Q: What does r2SCAN give for Cu2ZnHfS4 (I-42m) (-0.8% biaxial strain in the (001) plane)?
A: The energy difference ΔE with respect to the unstrained lattice is 0.669 meV atom⁻¹ and the average of the two in-plane principal stresses (tension taken as positive) is -0.682 GPa.

Task: estimate the r2SCAN result for Co<sub>2</sub>NiCu<sub>3</sub>Sn<sub>6</sub> (R-3, #148).
Answer: electronic DOS in a window of about ±0.4 eV centered on the Fermi energy 0.529 states/eV per atom, largest normal-mode wavenumber at the simulation cell's Brillouin-zone center 247.1 1/cm and ΔH<sub>mix</sub> relative to NiCuSn<sub>2</sub> (P-3m1) and CoCuSn<sub>2</sub> (P-3m1) -0.650 meV atom⁻¹

Q: What does r2SCAN+SOC give for WZr<sub>3</sub>C<sub>4</sub> (Amm2, #38)?
A: The electronic DOS in a window of about ±0.2 eV centered on the Fermi energy is 0.429 states/eV per atom.

Q: What does LDA give for MgRuNiAl (F-43m, #216)?
A: The minimum optical phonon frequency ω<sub>min</sub> at the Γ point (imaginary modes negative) is 199.7 1/cm.

Q: What does PET-MAD-S 1.6 (machine-learned potential) give for Cd<sub>3</sub>Mg<sub>3</sub>Se<sub>5</sub>Te (P3m1, #156)?
A: The B<sub>0</sub> is 46 GPa.

Task: estimate the PET-OMat-S (machine-learned potential) result for V3Ni2 (I4/mmm) (+2% uniaxial strain along [001]).
Answer: minimum optical phonon frequency ω<sub>min</sub> at the Γ point (imaginary modes negative) 108.8 1/cm

Q: What does HSE06 give for LaZr<sub>3</sub> (P4/mmm, #123)?
A: The minimum optical phonon frequency ω<sub>min</sub> at the Γ point (imaginary modes negative) is 59.06 1/cm.

Q: What does r2SCAN+D3(BJ) give for boron monoselenide (R-3m, #166) (remark: doubtful: two programs disagree under rev-vdW-DF2)?
A: The c-axis phonon thermal conductivity κ<sub>ph</sub> at T = 300 K is 3.832 W m⁻¹ K⁻¹.

Q: What does PBEsol give for Na<sub>2</sub>SnZrSe<sub>4</sub> (P2/m, #10)?
A: The minimum optical phonon frequency ω<sub>min</sub> at the Γ point (imaginary modes negative) is 53.87 1/cm.

Task: estimate the r2SCAN+rVV10+SOC result for Au2Al2Se3S (Pm).
Answer: volume 24.5 Å3/atom

Task: estimate the HSE06 result for barium yttrium oxide (Fd-3m, #227).
Answer: hole eff. mass (directional harmonic avg.) 1.332 m₀

Q: What does r2SCAN give for VPd2Au (P4/mmm) (remark: without LO-TO splitting)?
A: The highest Γ-point phonon frequency is 276 1/cm.

Task: estimate the r2SCAN+D3(BJ) result for SiSSe (Cmmm, #65) (P = 8 GPa) (remark: doubtful).
Answer: average lattice thermal conductivity at 300 K 13.58 W m⁻¹ K⁻¹ and isotopically pure lattice thermal conductivity κ<sub>pure</sub> at 300 K, averaged over x, y and z 14.44 W m⁻¹ K⁻¹

Q: What does MACE-MPA-0 (machine-learned potential) give for IrPt<sub>3</sub>Rh<sub>4</sub> (R-3m, #166)?
A: The Debye temperature from elastic constants is 363.5 K.

Task: estimate the PBEsol result for Mg<sub>3</sub>ZnO<sub>2</sub>S<sub>2</sub> (C2, #5).
Answer: minimum optical phonon frequency ω<sub>min</sub> at the Γ point (imaginary modes negative) 119.0 1/cm, one-third of the trace of the high-frequency dielectric tensor 4.431 and direction-averaged n(0) 2.105

Task: estimate the r2SCAN result for KRhTe<sub>2</sub> (P-3m1, #164).
Answer: volume 28.3 Å3/atom

Q: What does HSEsol give for LaNiZnGa<sub>2</sub> (I-4m2, #119)?
A: The minimum optical phonon frequency ω<sub>min</sub> at the Γ point (imaginary modes negative) is 26.52 1/cm.

Task: estimate the MVS result for Ti<sub>2</sub>MoCr (Fm-3m, #225) (remark: not the ground state).
Answer: electronic DOS in a window of about ±0.2 eV centered on the Fermi energy 0.940 states/eV per atom, average v<sub>F</sub> 3.024 10⁵ m/s, electron spin polarization in an energy window around E<sub>F</sub> -20.03 % and max. atomic spin moment m<sub>s</sub> 3.286 Bohr magnetons

Task: estimate the PBEsol result for Hg4SeTe3 (P-4m2).
Answer: E<sub>form</sub> -0.16 eV atom⁻¹

Task: estimate the Tersoff (force field) result for GeSi3 (P-6m2) (-3% biaxial strain in the (0001) plane).
Answer: energy difference ΔE with respect to the unstrained lattice 25.09 meV atom⁻¹ and average of the two in-plane principal stresses (tension taken as positive) -6.697 GPa

Q: What does SevenNet-l3i5 (machine-learned potential) give for Fe<sub>4</sub>CoNi (P2/m, #10)?
A: The largest normal-mode wavenumber at the simulation cell's Brillouin-zone center is 298.6 1/cm.

Task: estimate the PBEsol result for Mg2ZnIn2Se6 (P1) (remark: doubtful).
Answer: one-third of the trace of the high-frequency dielectric tensor 6.733 and direction-averaged n(0) 2.595

Q: What does PBEsol give for Ti2InSi (P4/mmm)?
A: The B<sub>0</sub> is 123 GPa.

Task: estimate the mBEEF result for CaMgPd2O6 (Amm2) (remark: doubtful).
Answer: hole eff. mass (directional harmonic avg.) 2.541 m₀

Task: estimate the r2SCAN result for LaPt2Cu2 (P4/mmm).
Answer: electronic DOS in a window of about ±0.2 eV centered on the Fermi energy 0.376 states/eV per atom, polarization-averaged intraband plasma energy 4.359 eV, in-plane Drude plasma frequency 4.654 eV, Drude plasma energy ħω_p along the c axis 3.700 eV, orientation-averaged ρλ product 17.01 10⁻¹⁶ Ω m² and in-plane ρλ product 14.99 10⁻¹⁶ Ω m²

Task: estimate the PBEsol result for PtGeTe (Pmn2<sub>1</sub>, #31).
Answer: E<sub>form</sub> -0.46 eV atom⁻¹

Task: estimate the PBEsol+DMFT result for VW<sub>2</sub>S<sub>4</sub> (C2/m, #12).
Answer: long-time d-shell moment in the paramagnet (maximum over sites) 2.802 Bohr magnetons and maximum instantaneous local moment of a d shell 3.018 Bohr magnetons

Task: estimate the PET-OMAD-S (machine-learned potential) result for Mg2BeHgZn2Te4S2 (P1).
Answer: shear modulus (VRH average) 19.90 GPa, E<sub>VRH</sub> 52.64 GPa, largest normal-mode wavenumber at the simulation cell's Brillouin-zone center 514.1 1/cm, ΔH<sub>mix</sub> relative to Mg<sub>2</sub>BeHgZn<sub>2</sub>Te<sub>6</sub> (C2) and Mg<sub>2</sub>BeHgZn<sub>2</sub>S<sub>6</sub> (C2) 10.35 meV atom⁻¹, polycrystalline Poisson's ratio ν (Hill average) 0.322 and isotropic aggregate V<sub>P</sub> 3.850 km s⁻¹

Q: What does r2SCAN give for ScAl<sub>2</sub>N<sub>3</sub> (Imm2, #44)?
A: The volume is 11.7 Å3/atom.

Task: estimate the r2SCAN result for Na<sub>2</sub>LiAsSe<sub>4</sub> (I-4, #82).
Answer: volumetric mass density 3.575 g/cm3, mean nearest-neighbour (NN) spacing 2.545 Å, length of lattice vector a 7.200 Å, c lattice constant 7.952 Å and mean distance d<sub>avg</sub> of the 4 nearest atoms from the As site 2.329 Å

Q: What does PBEsol give for Ca<sub>2</sub>Rh<sub>3</sub>P (R-3m, #166)?
A: The single-crystal elastic constant C33 is 232.3 GPa, the single-crystal elastic constant C44 is 36.50 GPa, the polarization-averaged intraband plasma energy is 3.904 eV, the in-plane Drude plasma frequency is 3.531 eV, the Drude plasma energy ħω_p along the c axis is 4.558 eV and the orientation-averaged ρλ product is 14.98 10⁻¹⁶ Ω m².

Task: estimate the WC result for Ca<sub>2</sub>MgSbBi (Cmc2<sub>1</sub>, #36).
Answer: E<sub>form</sub> -0.88 eV atom⁻¹